First-principles data

Crystal; Space group; Case; Functional; Remark; Result; observed
Zn2OS; I-42d; -; hybrid DFT (HSE06); -; "density 4.806 g/cm³; mean distance to the nearest neighbour 2.088 Å; lattice constant a 4.998 Å; lattice constant c 9.896 Å; mean distance from Zn to its 2 nearest neighbours 2.007 Å"; -
LiZrSe2; P-3m1; -; DFT (r2SCAN); -; "lattice constant a 3.743 Å; lattice constant c 6.667 Å; density 5.256 g/cm³; mean distance to the nearest neighbour 2.728 Å; shortest distance from Li to its first shell of neighbours 2.727 Å; longest distance from Li to its first shell of neighbours 2.727 Å"; -
RbPbIrH6; F-43m; -; DFT (PBEsol); -; formation energy -0.15 eV/atom; -
L12 Pt3Ag; Pm-3m; [001] axis strained uniaxially by -0.8%; v2-sregTM; -; calculated band gap 0.00 eV; -
CdPbP2; I-42d; -; DFT (r2SCAN); -; "density 5.852 g/cm³; mean distance to the nearest neighbour 2.589 Å; lattice constant a 6.015 Å; lattice constant c 11.97 Å; mean distance from the Pb site to its 4 nearest neighbours 2.624 Å"; -
Sc6N3S2O; C2/m; -; DFT (PBEsol); -; "density of states within about 0.4 eV of the Fermi level 0.294 states/eV per atom; shear modulus (Hill average) 108.1 GPa; Young's modulus (Hill average) 264.5 GPa; highest zone-centre vibration of the computed cell 506.9 cm⁻¹; energy of mixing from Sc2NO and Sc2NS in the R-3m structure 73.77 meV/atom; Poisson's ratio (Hill average) 0.224"; -
ordered Cd0.25Zn0.75Te; P-4m2; under biaxial strain of +1.6% in the (001) plane; DFT (PBEsol); -; "energy relative to the unstrained cell 2.636 meV/atom; mean in-plane stress, positive in tension 0.884 GPa"; -
AgNi2Au2Sn; Imm2; -; r²SCAN+rVV10; -; density of states within about 0.4 eV of the Fermi level 0.711 states/eV per atom; -
AgCdSn; I4mm; -; WC; -; density of states within about 0.2 eV of the Fermi level 0.381 states/eV per atom; -
TeSO6; R-3; -; DFT (PBEsol); -; volume 9.6 Å³/atom; -
Li4CuSi; P4/mmm; -; DFT (PBEsol); -; lowest optical phonon at the zone centre (negative if imaginary) 80.98 cm⁻¹; -
Sn2BiSbSe5; R3m; -; vdW-DF-cx; -; formation energy -0.37 eV/atom; -
C5Ge3Si2; R3m; -; hybrid DFT (HSE06); -; density of states within about 0.2 eV of the Fermi level 0.129 states/eV per atom; -
ZnCoP2O7; P1; -; DFT (r2SCAN); -; lowest optical phonon at the zone centre (negative if imaginary) 81.92 cm⁻¹; -
MgHfCoGa; F-43m; -; DFT (PBEsol); -; calculated band gap 0.00 eV; -
Zr4C2SbP; P-6m2; -; DFT (r2SCAN); -; density of states within about 0.2 eV of the Fermi level 0.479 states/eV per atom; -
ordered Sc0.5In0.25Al0.25N; Pm; -; DFT (PBEsol); -; mean electron effective mass 0.25 m_e; -
CuZn2GaTe4; I-42m; under biaxial strain of -0.8% in the (100) plane; MACE-MPA-0 (machine-learned potential); -; "energy relative to the unstrained cell 0.661 meV/atom; mean in-plane stress, positive in tension -0.459 GPa"; -
CrHfWN3; P3m1; -; hybrid DFT (HSE06); -; formation energy -0.43 eV/atom; -
Hf2AgCu; P4/mmm; -; DFT (PBEsol); -; "resistivity times mean free path, ρλ (in the basal plane) 5.829 10⁻¹⁶ Ω m²; resistivity times mean free path, ρλ (along c) 11.85 10⁻¹⁶ Ω m²"; -
Ba2AlSi3; Imm2; -; optB88-vdW; -; volume 26.9 Å³/atom; -
In2Al2PAs3; P-4m2; -; PET-OMAD-S (machine-learned potential); -; "elastic constant C44 40.28 GPa; Poisson's ratio (Hill average) 0.290; Vickers hardness (empirical estimate) 4.596 GPa; longitudinal speed of sound in a polycrystal 4.774 km/s; transverse speed of sound in a polycrystal 2.595 km/s; elastic Debye temperature 295.7 K"; -
LaIrGe; I41md; -; DFT (PBEsol); -; resistivity times mean free path, ρλ (along c) 37.35 10⁻¹⁶ Ω m²; -
Ba2Pb2As2O; I4/mmm; -; DFT (PBEsol); -; volume 28.3 Å³/atom; -
ScRhGa; P-6m2; -; PET-MAD-S 1.6 (machine-learned potential); -; "shear modulus (Hill average) 40.34 GPa; Young's modulus (Hill average) 109.0 GPa; elastic constant C11 221.2 GPa; elastic constant C12 159.7 GPa; elastic constant C13 53.65 GPa; elastic constant C33 167.0 GPa"; -
BaBiO3; R3; -; hybrid DFT (HSE06); -; "lattice constant a 6.093 Å; lattice constant c 16.85 Å; density 7.252 g/cm³; mean distance to the nearest neighbour 2.237 Å"; BaBiO3 (orthorhombic): density 7.88 g/cm³
Zr3W; Pm-3n; -; DFT (LDA); -; volume 19.4 Å³/atom; -
Al4S4TeSe; Imm2; -; DFT (PBEsol); -; static dielectric constant 7.9; -
WMoCuAl9; P312; -; DFT (r2SCAN); doubtful; "resistivity from phonons at 300 K (in the basal plane) 223.0 μΩ cm; resistivity from phonons at 300 K (along c) 225.1 μΩ cm; electron-phonon coupling constant λ 2.362; electrons' mean free path at 300 K 2.289 nm"; -
NbNS; Immm; -; hybrid DFT (HSE06); -; volume 14.2 Å³/atom; -
MnCuGa; P63/mmc; +1.6% biaxial strain in the (11-20) plane; DFT (r2SCAN); -; volume 13.9 Å³/atom; -
KLiS; P4/nmm; -; DFT (LDA); -; calculated band gap 3.25 eV; -